According to HISS, a slab model of the (100) surface of SrIr2Si2 (slab thickness of about 8 Å, indexed in the ordered cell, Ir atoms nearest the surface replaced with Co) has a work function of 3.7 eV. At the GGA-PBEsol level, MgPd2As(001) surface (Cmcm) (14.4 Å thin film) shows a computed band gap of 0.0 eV. According to r2SCAN meta-GGA, CaMnIn4S8 (R3m) (remark: not the ground state) has a lattice constant a of 7.787 Å and a lattice constant c of 18.87 Å. At the PBEsol+D3 level, the (11-20) surface of Cd3HgZnS5 (R3m) (4.1 Å film) (remark: doubtful: it includes the strain energy of another functional's geometry) shows a surface energy of 0.6 J/m². At the rVV10 level, an atomically thin sheet of CoTeMoO6 (P21212) (2-layer slab) (remark: not the ground state) shows a computed band gap of 0.7 eV. At the PET-OMAD-S (machine-learned potential) level, Y2IrGe (P21/m) shows a lowest optical phonon at the zone centre (negative if imaginary) of 64.22 cm⁻¹. According to PET-OMat-S (machine-learned potential), AlGaGe4Sb2 (I-4) has a longitudinal speed of sound in a polycrystal of 4.244 km/s, a transverse speed of sound in a polycrystal of 2.478 km/s and an elastic Debye temperature of 271.9 K. At the r2SCAN meta-GGA level, a neutral vanadium vacancy in Ti5VC3 (Cmmm) (36-atom simulation cell, with respect to the elemental phases) shows a defect formation energy of 4.8 eV.